Calculated properties

zinc cobalt iron oxide (ZnCo3Fe8O16) (P-4m2) / r2SCAN+U / electron band mass 1.60 m_e
strontium platinum oxide (Sr2PtO4) (I41/acd) / r2SCAN / electron band mass 2.30 m_e
RhPSe (Pbca) / r2SCAN / electron band mass 0.40 m_e
strontium manganese phosphide (SrMn2P2) (I4/mmm) / r2SCAN / electron band mass 0.90 m_e